DFT results

When a two-dimensional crystal of Hf2PS2Cl (Pm) (layer count 4) is calculated with optB86b-vdW (remark: doubtful: the gap is so narrow that the bands may be crossed or inverted), the calculated electronic band gap is 0.05 eV.

When a two-dimensional crystal of HfZrSe6 (Pm) (1L) is calculated with PBE+D3(BJ), the avg. NN distance rNN is 2.558 Å, the out-of-plane distance between the outermost atoms is 6.188 Å, the unit-cell edge length a is 3.715 Å and the cell parameter along the b axis is 5.371 Å.

We ran SCAN on the alpha-quartz germanium dioxide (0001) surface (film 5.7 angstroms in thickness) and found that its calculated minimum vertical band gap is 2.563 eV. Experimentally, bulk GeO2 (hexagonal, quartz type, P3121) has a band gap of 6.6 eV.

We ran r²SCAN on a sheet of MoSeTe (R3m) (3 layers) (remark: doubtful) and found that its ionization potential is 3.48 eV.

We ran r²SCAN on Li4SeS3 (P3m1) and found that its ΔHf is -1.08 eV atom⁻¹.

When InGaP2 (P3m1) is calculated with HSE06@PBE, the calculated minimum vertical band gap is 1.412 eV. Experiment gives Ga0.5In0.5P (alloy, F-43m) a band gap of 1.92 eV (298 K, totally disordered alloy, near 1:1 Ga:In).

We ran PBEsol on the (100) surface of TiTaS2 (Imm2) (9.8 Å film) and found that its work function is 3.89 eV.

We ran MACE-MPA-0+D3(BJ) (machine-learned potential) on a two-dimensional crystal of Li4OI2 (I4/mmm) (layer count 3) and found that its energy of cleavage is 0.50 J m-2.